Calculated properties

O-site Cl adjacent to Al-site Zr in α-Al2O3 (R-3c, No. 167) (charge +1, spin 1/2, about C1 symmetry, nucleus: Al with 5 O at 1.77 to 2.03 Å and 1 Cl at 2.13 Å, 4.09 Å from the atom with the most spin) was studied in r2SCAN on HSE06 geometries (remark: the isotropic part lacks core polarization), where its isotropic ²⁷Al hyperfine coupling a equals 38.3 MHz and its axial ²⁷Al hyperfine coupling b (A∥ = a + 2b) equals 2.04 MHz.
Al-site Li adjacent to Al-site Li in 2H-AlN (charge -1, spin 1/2, about C1 symmetry, nucleus: Al with 4 N at 1.85 to 1.95 Å, 1.95 Å from the atom with the most spin) was studied in PBEsol on HSE06 geometries (remark: the ground state is unsure; the isotropic part lacks core polarization), where its isotropic ²⁷Al hyperfine coupling a equals -7.30 MHz and its axial ²⁷Al hyperfine coupling b (A∥ = a + 2b) equals 1.74 MHz.